Crystal & Symmetry & Case & Theory & Remark & Result \\
\hline
AuCu & P-3m1 & point defect Co_{Cu}, 1 out of 18 & LDA & doubtful: it includes the strain energy of another functional's geometry & substitution energy 0.94 eV \\
InAl4AsSbP3 & Cm & - & r²SCAN+D3(BJ) & - & hole conductivity effective mass (directional harmonic mean) 0.344 m₀ \\
B6As5Sb & Pm & neutral point defect V_{As} (site 4 of 5), 48-atom cell, chemical potentials of the pure elements & r2SCAN & - & ΔEf 5.79 eV \\
RuPt(11-20) slab & P-6m2 & 6.9 Å slab & PBEsol & - & electronic density of states near the Fermi level (within about 0.2 eV) 1.513 states/eV per atom \\
SrAgCuSi2 & I-4m2 & point defect Pb_{Si}, 1 out of 10 & r2SCAN & - & electronic density of states near the Fermi level (within about 0.4 eV) 0.317 states/eV per atom \\
Ba2AuO2F & R-3m & - & HSE06 & - & G_Hill 11.87 GPa; Young's modulus (Voigt–Reuss–Hill average) 32.80 GPa; c11 75.00 GPa; c12 52.46 GPa; c13 34.10 GPa; c33 48.91 GPa \\
Ba3As2O2Se6 & P-3m1 & - & HSE06 & - & formation enthalpy -1.43 eV/atom \\
LaPdAgSn2(100) slab & P4/nmm & 6.8 Å slab & r²SCAN+SOC & - & electronic density of states near the Fermi level (within about 0.2 eV) 0.734 states/eV per atom \\
Hf2CrIn(110) slab & P4/mmm & 6.9 Å slab & PBEsol & - & E_vac − EF 4.42 eV \\
SnGe3 & R3m & point defect P_{Ge} (next to 4 Ge), 8.33% P substitution & PBEsol & - & electronic density of states near the Fermi level (within about 0.4 eV) 0.184 states/eV per atom \\
Mg2Ge & P-62m & (10-10) surface, 18.5 Å film & MACE-MPA-0 (machine-learned potential) & - & specific surface energy 0.71 J/m^2 \\
Ba2YAuO6 & Fm-3m & neutral point defect V_{O}, 40-atom supercell & HSE06 & - & calculated widest gap in the density of states around EF 2.595 eV; calculated energy of the lowest unoccupied state relative to the highest occupied state 2.595 eV \\